{"compound": "amorphous InGaZnO4 cooled from the melt at 270 K/ps", "system": "O atom (bonded to 1 In and 2 Zn; 2.75 Å from the defect) at interstitial H (charge -1; as H on metal; nearest metals Zn at 1.6 Å, Zn at 2.0 Å, In at 2.7 Å, Ga at 2.8 Å and Zn at 3.1 Å)", "method": "HSE06 on r2SCAN geometries", "remark": "such values missed their lab check; a learned potential made the glass; usually not the lowest form at this charge; includes a lasting rearrangement of the glass", "NQCC C_Q for ¹⁷O [MHz]": 3.49}
{"compound": "amorphous oxide with a metal composition of In:Ga:Zn = 3:1:2", "system": "O atom (bonded to 3 In and 1 Ga; 2.48 Å from the defect) at interstitial H (charge -1; as H on metal; nearest metals Ga at 1.8 Å, In at 1.8 Å, Zn at 2.9 Å, In at 3.0 Å and In at 3.3 Å)", "method": "LAK on r2SCAN geometries", "remark": "such values missed their lab check; a learned potential made the glass; usually not the lowest form at this charge", "NQCC C_Q for ¹⁷O [MHz]": -2.25}